Calculated properties

crystal & space group & case & method & result \\
\hline
RbSm3F10 & No. 225 & at 300 K & r2SCAN meta-GGA & cutoff frequency for 50% of the phonon heat transport 45 cm-1; cutoff frequency for 90% of the phonon heat transport 118 cm-1 \\
CuSnF6 & No. 2 & - & r2SCAN meta-GGA & frequency of the highest phonon mode 652 cm-1; maximum ωLO(Γ) 652 cm-1; mean vibrational frequency 281 cm-1; θD (from mean phonon frequency) 538 K; width of the largest phonon bandgap 17 cm-1; zero-point energy 52.2 meV atom⁻¹ \\